| Compound | Space group | Theory | Result |
|---|---|---|---|
| LaCu2InGe | P4/nmm | DFT (r2SCAN) | La 5d partial density of states at the Fermi level per eV per La atom 0.64; La 4f partial density of states at the Fermi level per eV per La atom 0.079; Cu 3d partial density of states at the Fermi level per eV per Cu atom 0.12; In 5s partial density of states at the Fermi level per eV per In atom 0.036; In 5p partial density of states at the Fermi level per eV per In atom 0.36; Ge 4s partial density of states at the Fermi level per eV per Ge atom 0.021 |
| tetragonal AuPd12Hf3 | P4/mmm, No. 123 | DFT (r2SCAN) | Hf 5d partial density of states at the Fermi level per eV per Hf atom 0.20; Pd 4d partial density of states at the Fermi level per eV per Pd atom 0.17; Au 5d partial density of states at the Fermi level per eV per Au atom 0.22 |
| orthorhombic Mg5Sc | Cmmm, No. 65 | DFT (r2SCAN) | Sc 3d partial density of states at the Fermi level per eV per Sc atom 1.77 |
| tetragonal AuFr2O2 | I4/mmm, No. 139 | r²SCAN+rVV10 | Au 5d partial density of states at the Fermi level per eV per Au atom 0.49; O 2p partial density of states at the Fermi level per eV per O atom 0.69 |
| orthorhombic PtPd3Ge2 | Ibam, No. 72 | DFT (r2SCAN) | Pd 4d partial density of states at the Fermi level per eV per Pd atom 0.14; Pt 5d partial density of states at the Fermi level per eV per Pt atom 0.10; Ge 4s partial density of states at the Fermi level per eV per Ge atom 0.057; Ge 4p partial density of states at the Fermi level per eV per Ge atom 0.17 |
| tetragonal Al6WTa | P4/mmm, No. 123 | DFT (r2SCAN) | Ta 5d partial density of states at the Fermi level per eV per Ta atom 0.45; W 5d partial density of states at the Fermi level per eV per W atom 1.25; Al 3p partial density of states at the Fermi level per eV per Al atom 0.13 |
| TaNb2W5 | I4/mmm | DFT (r2SCAN) | Ta 5d partial density of states at the Fermi level per eV per Ta atom 0.31; Nb 4d partial density of states at the Fermi level per eV per Nb atom 0.30; W 5d partial density of states at the Fermi level per eV per W atom 0.34 |
| cubic SnNi2Y | Fm-3m, No. 225 | DFT (r2SCAN) | Y 4d partial density of states at the Fermi level per eV per Y atom 0.52; Ni 3d partial density of states at the Fermi level per eV per Ni atom 0.82; Sn 5s partial density of states at the Fermi level per eV per Sn atom 0.027; Sn 5p partial density of states at the Fermi level per eV per Sn atom 0.43 |
| T′-PdLa2O4 | - | DFT (r2SCAN) | La 5d partial density of states at the Fermi level per eV per La atom 0.031; La 4f partial density of states at the Fermi level per eV per La atom 0.014; Pd 4d partial density of states at the Fermi level per eV per Pd atom 1.31; O 2p partial density of states at the Fermi level per eV per O atom 0.31 |
| monoclinic Ga2In2Ag7 | C2/m, No. 12 | DFT (r2SCAN) | Ag 4d partial density of states at the Fermi level per eV per Ag atom 0.046; In 5s partial density of states at the Fermi level per eV per In atom 0.082; In 5p partial density of states at the Fermi level per eV per In atom 0.47; Ga 4s partial density of states at the Fermi level per eV per Ga atom 0.088; Ga 4p partial density of states at the Fermi level per eV per Ga atom 0.36 |
| tetragonal IrRh5Mg4 | P4/mmm, No. 123 | DFT (r2SCAN) | Rh 4d partial density of states at the Fermi level per eV per Rh atom 0.67; Ir 5d partial density of states at the Fermi level per eV per Ir atom 1.43 |
| rhombohedral Ga2MgCa4 | R-3m, No. 166 | DFT (r2SCAN) | Ca 3d partial density of states at the Fermi level per eV per Ca atom 0.40; Ga 4s partial density of states at the Fermi level per eV per Ga atom 0.003; Ga 4p partial density of states at the Fermi level per eV per Ga atom 1.25 |